Calculated properties

At the DFT (PBEsol) level, Al2SbBi (I-42d) shows a ΔEf of -0.01 eV/atom.

At the HSE06 hybrid DFT level, an YMnPdSi2(100) slab (I-4m2) (6.0 Å slab) (remark: doubtful: it includes the strain energy of another functional's geometry) shows a surface energy of 0.69 J/m2.

At the DFT (PBEsol) level, a Co2Pt(001) slab (I4_1/amd) (11.0 Å slab) (remark: doubtful) shows an electron spin polarization in an energy window around EF of -74.22 %.

According to MS-B86bl, Ni substituting for Mg in Mg2GeO4 (I41/amd) (1 in 8) has a net spin magnetic moment per cell of 2 μB, a highest spin moment of any atom of 1.633 μB and a median photon energy of the optical transitions of 11.09 eV.